r²SCAN on HSE06 geometries run on gallium nitride, Nb_Ga, charge +1, spin 1/2, about C1 symmetry, nucleus: Ga with 4 N at 1.93 to 1.98 Å, 3.16 Å from the atom with the most spin (remark: the isotropic part lacks core polarization; in a test radical the isotropic part was over 25% off the all-electron value) finished: gallium-69 contact hyperfine constant = 93.4 MHz, axial hyperfine coupling constant b of ⁶⁹Ga (with A∥ = a + 2b) = 2.82 MHz